DFT results

tetragonal Rb4TeHI (space group #107)
functional: r2SCAN+D3(BJ)
remark: doubtful: it includes the strain energy of another functional's geometry
formation energy per atom: -1.16 eV per atom

orthorhombic Cs2SnP2 (space group #72)
functional: DFT (PBEsol)
hole effective mass mh* harmonically averaged over directions: 0.980 mₑ
G_VRH: 6.77 GPa
polycrystalline Young's modulus (Hill): 18.20 GPa
Poisson's ratio (Voigt–Reuss–Hill average): 0.344
vL (polycrystal): 2.637 km s⁻¹

tetragonal AlRh2Si (space group #123)
functional: MACE-MPA-0 (machine-learned potential)
G_VRH: 65.14 GPa
polycrystalline Young's modulus (Hill): 177.3 GPa
elastic modulus C11: 375.0 GPa
elastic modulus C12: 144.6 GPa
elastic modulus C13: 194.6 GPa
elastic modulus C33: 200.5 GPa

orthorhombic MgLu3O (space group #47)
functional: r2SCAN+D3(BJ)
density of states within about 0.2 eV of the Fermi energy: 0.644 states/eV per atom

tetragonal SrZrCu2 (space group #123)
functional: DFT-LDA
remark: doubtful: it includes the strain energy of another functional's geometry
formation energy per atom: 0.08 eV per atom

CdZn2S3 (space group I-4m2), -1.5% biaxial strain in the (001) plane
functional: DFT (PBEsol)
remark: without LO-TO splitting
highest-frequency Γ mode without LO–TO splitting: 326 cm-1

cubic Hf3ZrN (space group #221)
functional: DFT (PBEsol)
remark: without LO-TO splitting
highest-frequency Γ mode without LO–TO splitting: 494 cm-1

rhombohedral WCu5 (space group #155), using the WPt5 cell parameters
functional: DFT-LDA
total magnetic moment per atom: 0.13 μB per atom

monoclinic Ca6Se3S2 (space group #12)
functional: MACE-MPA-0 (machine-learned potential)
lowest zone-center optical phonon frequency (negative if imaginary): 91.38 cm-1

orthorhombic V3Cr2W7 (space group #71), (100)-plane biaxial strain: +2.4%
functional: HSE06 hybrid DFT
density of states within about 0.4 eV of the Fermi energy: 0.423 states/eV per atom
E_strained − E_unstrained: 21.99 meV per atom
mean in-plane normal stress in the tension-positive convention: 9.709 GPa

BeZn3Se2STe (space group Cm)
functional: TPSSh
calculated E_gap: 2.19 eV

rhombohedral Zn7Se5Te2 (space group #160)
functional: PET-OMat-S+D3(BJ) (machine-learned potential)
remark: without LO-TO splitting
highest-frequency Γ mode without LO–TO splitting: 238 cm-1

Sc4PAs3 (space group Cmmm), +1.5% uniaxial strain along [010]
functional: r2SCAN meta-GGA
lattice constant a: 7.674 angstrom
cell length b: 11.04 angstrom
c lattice constant: 3.833 angstrom
density: 4.456 g/cm^3
average distance from each atom to its closest neighbor: 2.705 angstrom
min. As–1NN distance: 2.712 angstrom

rhombohedral NaTlTe2 (space group #166)
functional: BEEF-vdW
mean atomic volume: 33.3 Å3/atom

tetragonal PbMg2H6 (space group #123)
functional: HSE06 hybrid DFT
remark: doubtful
hole effective mass mh* harmonically averaged over directions: 0.282 mₑ

tetragonal Ca2Ni3P4 (space group #115)
functional: DFT (PBEsol)
density of states within about 0.2 eV of the Fermi energy: 0.444 states/eV per atom
G_VRH: 74.66 GPa
polycrystalline Young's modulus (Hill): 185.6 GPa
elastic modulus C11: 219.0 GPa
elastic modulus C12: 54.91 GPa
elastic modulus C13: 79.85 GPa